When the gas-phase dissociative ionization e⁻ + MnCl(CO) → MnCl + CO⁺ + 2 e⁻ is calculated with CCSD(T)//ωB97X-D3(BJ) (remark: not checked against measurements; spin-contaminated), the thermodynamic threshold (T = 0 K) is 14.38 eV.

We ran B2GP-PLYP-D3(BJ)//ωB97X-D3(BJ) on the gas-phase ion-pair formation e⁻ + Zn(OtBu)2 → Zn(OtBu)⁻ + OtBu⁺ (rearranged) + e⁻ (remark: not checked against measurements) and found that its thermodynamic threshold (T = 0 K) is 7.95 eV.

We ran B2GP-PLYP-D3(BJ)//ωB97X-D3(BJ) on the gas-phase dissociative ionization e⁻ + C2F5CH=CH2 → CH2CHCF2 + CF3⁺ + 2 e⁻ (parent molecule: 3,3,4,4,4-pentafluoro-1-butene) (remark: this method's mean absolute error is over its lab check's limit) and found that its thermodynamic threshold (T = 0 K) is 12.57 eV.

We ran CCSD(T)//ωB97X-D3(BJ) on the reaction CCl2BrI(g) + e⁻ → CCl2Br⁺(g) + I(g) + 2e⁻ and found that its thermodynamic threshold (T = 0 K) is 9.62 eV.